Computed values

Zr2Al4C5 (R-3m)
functional: r2SCAN meta-GGA
a-axis plasma energy: 2.7 eV
c-axis plasma frequency: 1.1 eV

BaAl4 (I4/mmm)
functional: r2SCAN meta-GGA
a-axis plasma energy: 4.5 eV
c-axis plasma frequency: 2.2 eV